* K2ScRuO6 in Fm-3m: SG4 volume 13 Å³/atom
* Fr1 Ga1 O2 in #122, biaxially strained by -3.6% in the (001) plane: r2SCAN+D3(BJ)-ATM volume 18 Å³/atom
* Mn4S3Se in Cm: DFT (r2SCAN) (remark: not the ground state) volume 23 Å³/atom
* Mg2Pb3S3Se2 in R-3m, -1% biaxial strain in the (10-10) plane: DFT (PBEsol) volume 23 Å³/atom
* tetragonal perovskite SrHfO₃, biaxially strained by -0.75% in the (110) plane: DFT (PBEsol) volume 13 Å³/atom
* Cd1 N2 in #191: DFT (r2SCAN) volume 18 Å³/atom
* In1 Si1 Te3 in #162, biaxially strained by +2.4% in the (0001) plane: HSE06+D3 volume 32 Å³/atom
* ordered Hg₀.₂Zn₀.₈S in #119: DFT (PBEsol) volume 20 Å³/atom